DFT results

With HSE06, we obtain for Be_Ga–C_O in beta-gallia [C2/m] (lowest-energy configuration for each charge state) (remark: its two charges lie on unlike sites or axes; not checked against measurements) a transition level above the valence band top at a hydrostatic volume change of -1.5% (+3/+1) of 2.927 eV, a transition level above the valence band top at a hydrostatic volume change of +1.5% (+3/+1) of 2.970 eV, a transition level above the valence band top at -2% biaxial strain in the (001) plane (+3/+1) of 3.067 eV, a transition level above the valence band top at +2% biaxial strain in the (001) plane (+3/+1) of 2.725 eV, a transition level above the valence band top at -1% strain under uniaxial stress along [100] (+3/+1) of 3.011 eV and a transition level above the valence band top at +1% strain under uniaxial stress along [100] (+3/+1) of 2.878 eV.